Formula  System  Functional  Remark  H binding energy relative to interstitial H 5.0 Å into a-SiO₂, positive if bound, E_F at the VBM of a-InGaZnO₄ [eV]
N in place of O with additional H near the interface of amorphous SiO₂ atop amorphous InGaZnO₄ in model 2  1.8 Å from interface 1 on the amorphous SiO₂ side  DFT-HSE06  one site in one model; the passivant doesn't stay bonded at the defect; not checked against measurements  0.39